DFT results

clean Ir(111) surface, band of the skeletal bend at CH bonded to two C and Ir (the 2nd highest in wavenumber of 3 such; 2 modes per cell) at the reacting site before the step C5H5* + H* → CpH (earlier: CpH dissociates at a bond to H), in-plane cell area of 1.0 nm²
functional: PBEsol
remark: such values missed their lab check in r2SCAN+rVV10
ω$_{harm}$ (intensity-weighted mean): 615 1/cm